Calculations on Ti2Cu3Al (Cmmm) with r2SCAN yield a formation enthalpy of -0.18 eV per atom.

Calculations on Gd3TiO (P-4m2) with PBEsol (remark: doubtful) yield a formation enthalpy of -1.08 eV per atom.

With r2SCAN, we obtain for RbBr (R3m) (fixed RbCl cell) a me* of 0.37 m_0.

With SevenNet-l3i5 (machine-learned potential), we obtain for LaAlTa2O8 (I-4) (remark: without LO-TO splitting) a highest optical phonon frequency at Γ of 813 cm⁻¹.